Computed values

A C atom (bonded to 3 H and Si) of intact adsorbed SiMeCl3 on bare Mo(110) (coverage 0.89 per nm²) was studied in r²SCAN ΔSCF on r²SCAN+rVV10 geometries (remark: not checked against measurements; at best metastable, as a reacted form is lower), where its core-level C 1s binding-energy shift (relative to C bonded to 3 H and Si in gaseous SiMeCl3, after adding the adsorbate-free surface's work function) equals -1.23 eV, its initial-state part of the C 1s shift (relative to C bonded to 3 H and Si in gaseous SiMeCl3, after adding the adsorbate-free surface's work function) equals 0.94 eV and its final-state (screening) part of the C 1s shift (relative to C bonded to 3 H and Si in gaseous SiMeCl3, after adding the adsorbate-free surface's work function) equals -2.17 eV.
An O atom (bonded to 2 In and 2 Zn at 1.96 to 2.28 Å) in amorphous In-Zn-O with In:Zn = 1:1 (defect-free, quenched sample 7) was studied in LAK on r²SCAN geometries (remark: such values missed their lab check; a learned potential made the glass), where its C_Q(¹⁷O) equals 1.51 MHz.
A substitutional Mg impurity in diamond-cubic germanium [Fd-3m, cubic] (at the measured lattice, charge -1, spin 1/2, about Cs symmetry, nucleus: Ge with 4 Ge at 2.42 to 2.46 Å, 2.42 Å from the atom with the most spin, mean of 2 alike) was studied in HSE (remark: not fully relaxed; probably depends on the cell's size; sensitive to the k-mesh), where its site spin magnetisation (Voronoi-cell integration) equals 0.024 electrons, its integrated p spin density inside the atomic PAW sphere equals 0.012 electrons and its integrated d spin density inside the atomic PAW sphere equals 0.003 electrons.
Within PBEsol on r²SCAN geometries, Ag diffusing by the vacancy mechanism in cubic rhodium aluminide [Pm-3m, cubic] (on Rh's site, paired with a vacancy of Rh, rich limits set by the pure elements or spontaneous vacancies, ignoring other compounds) (remark: the same calculation in r2SCAN missed its lab check; an upper bound; diffusion in real samples may be far faster) is found to have a diffusion activation energy at the equilibrium vacancy concentration under Rh-rich conditions of 5.23 eV and a diffusion activation energy at the equilibrium vacancy concentration under Al-rich conditions of 3.29 eV.
Within r²SCAN with HSE06 band edges, a Si atom occupying an O lattice site in argutite (germanium(IV) oxide) (remark: an unsure finite-size correction; the host's gap may be too narrow; the carriers probably lie mostly on the host's atoms) is found to have a (+4/+2) level's depth below the conduction band minimum of 1.26 eV.
Within r²SCAN ΔSCF on r²SCAN+rVV10 geometries, an O atom (in C12H27HfO3; bonded to C and Hf) of the adsorbed product of the step O-H* + Hf(OtBu)4 → O-Hf(OtBu)3* + tBuOH on hydroxylated monoclinic HfO2(-111) surface (2.3 terminal OH/nm², 2.3 bridging OH/nm²) (coverage 0.76 per nm²) (remark: not checked against measurements; the product may have lower forms) is found to have a core-level O 1s binding-energy shift (relative to O bonded to C and Hf in gaseous Hf(OtBu)4) of -0.05 eV.
interstitial H in amorphous SnO2 (156-atom sample no. 5) was studied in HISS + transition-state theory with r²SCAN prefactors (remark: a learned potential made the glass; the activation energy is too high, to judge by measurements on In-Ga-Zn oxides), where its log₁₀ D_q (cm² s⁻¹), q = +1, at 100 °C equals -17.5, its log₁₀ D_q (cm² s⁻¹), q = +1, at 200 °C equals -14.1, its log₁₀ D_q (cm² s⁻¹), q = +1, at 300 °C equals -11.8 and its log₁₀ D_q (cm² s⁻¹), q = +1, at 400 °C equals -10.3.
Within GGA-PBEsol, C on O's site next to a vacancy of O in ZrSiO4 [I41/amd] (in the lowest form on its migration path) (remark: not checked against measurements) is found to have a relaxation volume (charge state -2, electron reservoir at the VBM) of 5.3 Å^3 and a relaxation volume at charge -2, Fermi level at the bottom of the conduction band of -3.0 Å^3.
A Zn atom (bonded to 4 O; to 5 O without the defect; 2.61 Å from the defect) at an O vacancy (charge 0; the missing O was bonded to 2 In, 1 Ga and 1 Zn; nearest metals In at 1.4 Å, Ga at 1.7 Å, In at 2.5 Å, Zn at 2.6 Å and In at 3.5 Å) in amorphous phase of In-Ga-Zn-O with 10:1:1 cation stoichiometry was studied in r²SCAN (remark: not checked against measurements; a learned potential made the glass; with the core hole its sign may differ), where its initial-state Zn 1s core-level binding energy shift relative to the Zn average in the defect-free film equals -0.24 eV and its Zn 1s binding energy shift in the initial-state approximation, relative to the same atom without the defect equals 0.12 eV.
amorphous gallium zinc oxide (Ga:Zn = 1:1 in atomic ratio) with interstitial hydrogen (162-atom sample no. 1) was studied in DD-PBE0 + transition-state theory with r²SCAN prefactors (remark: a learned potential made the glass; the activation energy is too high, to judge by measurements), where its log₁₀ D_q (cm² s⁻¹), q = +1, at 100 °C equals -18.8.
Within HSE06 (partly with r²SCAN force constants) + T-matrix, Mn at an interstitial site in cubic carbon [Fd-3m, cubic] (charge +1) (remark: not checked against measurements; from a small supercell, whose images affect the defect strongly) is found to have a minimum resonant phonon-scattering frequency, sharp or broad, from the phase shifts δ(ω) of 6.1 THz.
Within GGA-PBEsol, randomly distributed substitutional F on Ir sites in cubic iridium [Fm-3m, cubic] (5.8 per 100 lattice sites) (remark: many defects may have changed form on relaxing) is found to have a N(E_F) of 0.92 states/(eV atom).
A C atom occupying an O lattice site in baddeleyite (zirconium(IV) oxide) (on the O site with 3 Zr neighbours at a mean 2.09 Å, net spin 0 μB at charge +4 and 1 μB at charge +3) was studied in HISS (remark: it has rearranged away from the named sites; the host also self-traps holes; such values missed their lab check), where its vertical emission energy for recombination of a valence band hole with the defect in charge state +3 equals 1.70 eV and its Franck-Condon photoionization energy for hole release from charge +4 equals 4.50 eV.
the gas-phase protolysis TaH3Cp2 + N2H4 → TaH2(NH2NH)Cp2 + H2 was studied in ωB97X-D3(BJ), where its r(Ta–H) of the reacting bond in the first reactant equals 1.77 angstrom, its first-reactant Mayer bond order for the Ta–H bond that undergoes reaction equals 0.92, its q_Hirshfeld(Ta) in the first reactant equals 0.25 e, its length of the reacting H–N bond in the second reactant equals 1.02 angstrom and its MBO(H–N) for the reacting bond in the second reactant equals 0.99.
Within transition-state theory on HSE06-D3(BJ)//r²SCAN+rVV10, the reaction SiH2Cl* → SiH2* + Cl* (decomposition of an adsorbed fragment; the group's Cl moves to a surface Ge atom that is three or more bonds from its site, and its Si atom bonds to a surface Ge atom that is two bonds from its site) at the two atoms of one dimer (Ge-SiH2Cl and Ge-Cl) on otherwise clean Si(001)-2×1, with its top layer of Ge (2.36 nm² cell) (remark: r2SCAN+rVV10 missed its lab check on barriers; the reference surface relaxed to a lower form) is found to have a log10(k/s⁻¹) at 400 °C of 6.1, a log10(k/s⁻¹) at 600 °C of 7.4, a log10(k/s⁻¹) at 800 °C of 8.2 and a log10(k/s⁻¹) at 1000 °C of 8.8.
the reaction Ru(Me-amd)2(CO)2* → Ru(CH3NC(CH3)NCH2)(Me-amd)(CO)2* + H* on Ru(0001) precovered with 3.8 NH per nm² (1.59 nm² cell, Me-amd: N,N'-dimethylacetamidinate) was studied in RPBE//rev-vdW-DF2 (remark: the clean surface was searched harder than the layer), where its ΔE_TS relative to the clean surface (gas-phase reference for both) equals 1.36 eV.
Within ωB97X-D3(BJ), the pre-reaction complex of the gas-phase protolysis Sc(OH)2Cl + H2O → Sc(OH)3 + HCl (singlet) is found to have a S − ΣS(free reactants) at 298 K, 1 bar of -125.6 J/(mol K) and a Hirshfeld partial charge summed over the first reactant's atoms of -0.24 e.
a near-interface O vacancy in SiO2/4H-SiC(11-20) (1.2 Å into the amorphous SiO2 from interface 1, total charge 0, reaction: Si-Si + H2 → Si-H + H-Si) was studied in r²SCAN + transition-state theory with a kT/h prefactor (remark: one path at one site in one model; not checked against measurements), where its base-10 logarithm of the zero-point-corrected forward rate in s⁻¹ at 125 °C equals -7.2, its base-10 logarithm of the zero-point-corrected forward rate in s⁻¹ at 400 °C equals 1.3, its log10 of the backward rate constant in s⁻¹, including ZPE correction, at 125 °C equals -13.7 and its log10 of the backward rate constant in s⁻¹, including ZPE correction, at 400 °C equals -2.6.
Within harmonic transition-state theory on optB88-vdW//rev-vdW-DF2, the reaction Si2Cl6* → 2 SiCl3* on Si-terminated tetragonal MoSi2(112) precovered with 6.5 Cl per nm² (1.24 nm² cell) (remark: the same calculation in rev-vdW-DF2 missed its lab check on clean surfaces' barriers; the surface itself rearranges; the layer rearranges into a higher form than its reference, and a lower one may exist; may include a further rebuilding of the surface; a lower path, on which other bonds change too, may exist; may be too fast, as any rise to the separated fragments isn't counted) is found to have a log10 of the forward rate coefficient in s⁻¹ at 200 °C of -27.2, a log10 of the forward rate coefficient in s⁻¹ at 300 °C of -20.6, a log10 of the forward rate coefficient in s⁻¹ at 400 °C of -15.9 and a log10 of the reactive sticking coefficient at 300 °C, neglecting site blocking by the layer of -31.5.
Within PBEsol on HSE06 geometries, La on Hf's site next to W on Hf's site in HfZrO4 [Pc] (polar orthorhombic phase, Hf and Zr in alternate (001) planes, charge -2, spin 3/2, about C1 symmetry, nucleus: O with 1 W at 2.08 Å, 2 Zr at 2.10 to 2.14 Å and 1 La at 2.29 Å, 2.08 Å from the atom with the most spin) is found to have a ¹⁷O Fermi contact term of 1.24 MHz, an A_dip(¹⁷O) (A∥ = A_iso + 2A_dip) of 1.41 MHz, a ¹⁷O NQCC of 2.24 MHz and a site spin magnetisation (Voronoi-cell integration) of 0.094 electrons.
Within r²SCAN on HSE06 geometries, a Pt atom occupying a Ga lattice site in 3C-gallium monophosphide (charge +1, spin 1, about Cs symmetry, nucleus: P with 1 Pt at 2.32 Å and 3 Ga at 2.37 to 2.41 Å, 2.32 Å from the atom with the most spin, mean of 2 alike) (remark: the ground state is unsure) is found to have a site spin magnetisation (Voronoi-cell integration) of 0.205 electrons.
One Cl atom captured by the Ta monovacancy in hexagonal tantalum(III) nitride [P-6m2, hexagonal] (Cl next to 6 N and 7 Ta) was studied in r²SCAN (remark: not checked against measurements; the small cell strains the interstitial, raising its energy), where its binding energy of interstitial chlorine to the vacancy excluding ZPE (positive for attraction) equals 5.71 eV and its interstitial Cl–vacancy binding energy including zero-point energy (positive = attractive) equals 5.74 eV.
Within HSE06 at r²SCAN's lattice, a Ca atom occupying a Ga lattice site adjacent to a N atom occupying an O lattice site in beta-gallium sesquioxide (charge +3, at a 6-fold site of Ga and a 3-fold site of O, C1 symmetry) is found to have a mean separation of the defect's nitrogen atom from 2 neighbouring oxygen atoms of 1.340 angstrom.
Within r²SCAN+rVV10, the Fe_3 cluster on the clean wurtzite ZnO(10-10) surface (lowest heaped or upright form) is found to have a shortest Fe-Fe distance in the cluster of 2.30 angstrom, a closest contact with a surface O atom of 1.89 angstrom, a sum of the Bader charges of the cluster atoms of 0.81 e, a Hirshfeld net spin population N↑ − N↓ of the cluster of 9.8 μ_B and a cluster/support interaction energy with the isolated cluster kept at its adsorbed geometry (positive for attraction) of 3.99 eV.